Calculated properties

With transition-state theory on r²SCAN+rVV10, we obtain for the reaction O-H* + Ru(C6H6)(chd) → O-Ru(C6H6)(chd·H)* (Ru(C6H6)(chd) = (benzene)(1,3-cyclohexadiene)ruthenium) on SiOCH, modeled as methylated amorphous SiO2 with 2.8 Si-CH3 and 1.4 OH per nm² (1.45 nm² supercell, gas pressure 10 Pa) (remark: this method missed its lab check on sticking probabilities; a lower path may exist; one patch of a glass that a learned potential made; the product can fall back, so it assumes a further step that takes 1 s; the slab may have a lower form) a log10 of net reaction events per site per second at 150 °C, disregarding competing reactions of -8.2, a log10 of net reaction events per site per second at 250 °C, disregarding competing reactions of -9.6, a log10 of net reaction events per site per second at 350 °C, disregarding competing reactions of -10.6 and a log10 of net reaction events per site per second at 450 °C, disregarding competing reactions of -11.3.
With transition-state theory on ωB97M-V//r²SCAN+rVV10, we obtain for the reaction O-H* + HfCp2Cl2 → O-Hf(C5H5)2Cl* + HCl (HfCp2Cl2 = dichlorobis(cyclopentadienyl)hafnium) at a full inhibitor layer of bis(dimethylamino)dimethylsilane (bound by SiMe2(NMe2)2 + H* → SiC4H12N* + C2H7N; 1.7 per nm²) on amorphous HfO2 with 6.7 OH/nm² (1.19 nm² supercell, gas pressure 10 Pa) (remark: not checked against measurements; from a constrained structure, not a true saddle; one patch of a glass that a learned potential made; with estimated vibrations) a log10 of net reaction events per site per second at 150 °C, disregarding competing reactions of -8.0, a log10 of net reaction events per site per second at 250 °C, disregarding competing reactions of -6.3 and a log10 of net reaction events per site per second at 350 °C, disregarding competing reactions of -5.2.